compound	symmetry	case	method	Se–Al nearest-neighbour bond length for charge +1 [angstrom]	Se dopant offset from the lattice site at q = +1 [angstrom]
Al8SbAs7	F-43m, #216	selenium incorporated on the arsenic sublattice, site 24g of an ordered alloy, 4 Al neighbours, ⟨d⟩ = 2.47 Å	DD-RSH-CAM	2.54	0.01